First-principles data

compound	symmetry	functional	result
1H-AlCaSi	-	r²SCAN	average on-site force constant of Ca 63 N/m; average on-site force constant of Al 133 N/m; average on-site force constant of Si 134 N/m
MnCe2N3	#71	r²SCAN	average on-site force constant of Ce 199 N/m; average on-site force constant of Mn 268 N/m; average on-site force constant of N 152 N/m
Ca2SrSbN	#123	r²SCAN	average on-site force constant of Sr 97 N/m; average on-site force constant of Ca 77 N/m; average on-site force constant of Sb 64 N/m; average on-site force constant of N 109 N/m
double perovskite RhZnLa2O6	-	r²SCAN	average on-site force constant of La 155 N/m; average on-site force constant of Zn 138 N/m; average on-site force constant of Rh 514 N/m; average on-site force constant of O 152 N/m
YCl4	#12	r2SCAN+rVV10	average on-site force constant of Y 171 N/m; average on-site force constant of Cl 81 N/m
Ta2Ca4O9	#14	r²SCAN	average on-site force constant of Ca 139 N/m; average on-site force constant of Ta 518 N/m; average on-site force constant of O 201 N/m
RbLu(SO4)2	P2/c	r²SCAN	average on-site force constant of Rb 34 N/m; average on-site force constant of Lu 236 N/m; average on-site force constant of S 1254 N/m; average on-site force constant of O 369 N/m
KBC4N4	#88	r²SCAN	average on-site force constant of K 24 N/m; average on-site force constant of B 502 N/m; average on-site force constant of C 833 N/m; average on-site force constant of N 654 N/m
FrClF4	#15	r²SCAN	average on-site force constant of Fr 29 N/m; average on-site force constant of Cl 360 N/m; average on-site force constant of F 87 N/m
WNa6P4	#186	r²SCAN	average on-site force constant of Na 35 N/m; average on-site force constant of W 399 N/m; average on-site force constant of P 131 N/m
CaSr2Te3	#164	r2SCAN+rVV10	average on-site force constant of Sr 67 N/m; average on-site force constant of Ca 58 N/m; average on-site force constant of Te 69 N/m
MgCoGe2O6	P-1	r2SCAN+U	average on-site force constant of Mg 155 N/m; average on-site force constant of Co 185 N/m; average on-site force constant of Ge 569 N/m; average on-site force constant of O 264 N/m
layered NbLiO2	-	r²SCAN	average on-site force constant of Li 48 N/m; average on-site force constant of Nb 548 N/m; average on-site force constant of O 214 N/m
BaIBr	#62	r2SCAN+rVV10	average on-site force constant of Ba 56 N/m; average on-site force constant of I 37 N/m; average on-site force constant of Br 50 N/m
GaIrTh	#189	r²SCAN	average on-site force constant of Th 134 N/m; average on-site force constant of Ir 105 N/m; average on-site force constant of Ga 98 N/m
Ag4(SO4)Te	P213	r²SCAN	average on-site force constant of Ag 63 N/m; average on-site force constant of Te 105 N/m; average on-site force constant of S 1113 N/m; average on-site force constant of O 321 N/m
BaGeN2	#64	r²SCAN	average on-site force constant of Ba 87 N/m; average on-site force constant of Ge 427 N/m; average on-site force constant of N 229 N/m
NpNiBaO6	#5	r2SCAN+U	average on-site force constant of Ba 81 N/m; average on-site force constant of Ni 325 N/m; average on-site force constant of Np 732 N/m; average on-site force constant of O 167 N/m
Ba2SiS4	Pnma	r2SCAN+rVV10	average on-site force constant of Ba 60 N/m; average on-site force constant of Si 325 N/m; average on-site force constant of S 129 N/m
HfVGe	P4/nmm	r²SCAN	average on-site force constant of Hf 193 N/m; average on-site force constant of V 187 N/m; average on-site force constant of Ge 205 N/m
Pd2NdSi2	#139	r²SCAN	average on-site force constant of Nd 111 N/m; average on-site force constant of Pd 106 N/m; average on-site force constant of Si 141 N/m
PdCdF6	#148	r²SCAN	average on-site force constant of Cd 153 N/m; average on-site force constant of Pd 779 N/m; average on-site force constant of F 148 N/m
Cu2ZnSnSe3S	P1	r²SCAN	average on-site force constant of Cu 61 N/m; average on-site force constant of Zn 95 N/m; average on-site force constant of Sn 179 N/m; average on-site force constant of Se 131 N/m; average on-site force constant of S 141 N/m
ordered Ba0.8Ca0.2Se	#166	r2SCAN+rVV10	average on-site force constant of Ba 73 N/m; average on-site force constant of Ca 56 N/m; average on-site force constant of Se 63 N/m
ZrTeSe4	P2/m	r2SCAN+rVV10	average on-site force constant of Zr 128 N/m; average on-site force constant of Te 119 N/m; average on-site force constant of Se 93 N/m
SrMg(SO4)2	R-3	r²SCAN	average on-site force constant of Sr 64 N/m; average on-site force constant of Mg 150 N/m; average on-site force constant of S 1278 N/m; average on-site force constant of O 375 N/m
Bi2O3	#114	r²SCAN	average on-site force constant of Bi 224 N/m; average on-site force constant of O 143 N/m
MAB phase AlMn2B2	-	r²SCAN	average on-site force constant of Mn 214 N/m; average on-site force constant of Al 154 N/m; average on-site force constant of B 239 N/m
Sr3MgCoO6	C2/c	r2SCAN+U	average on-site force constant of Sr 137 N/m; average on-site force constant of Mg 150 N/m; average on-site force constant of Co 493 N/m; average on-site force constant of O 161 N/m
Sr6Te5Se	#12	r2SCAN+rVV10	average on-site force constant of Sr 65 N/m; average on-site force constant of Te 70 N/m; average on-site force constant of Se 58 N/m
Cr2Rb2O7	#15	r²SCAN	average on-site force constant of Rb 35 N/m; average on-site force constant of Cr 993 N/m; average on-site force constant of O 277 N/m
B2 MgY	#221	r²SCAN	average on-site force constant of Y 67 N/m; average on-site force constant of Mg 58 N/m